SevenNet-0 (machine-learned potential) gives Sr4Sb2O (space group #107) (remark: doubtful) a V/N of 30.9 Å3/atom.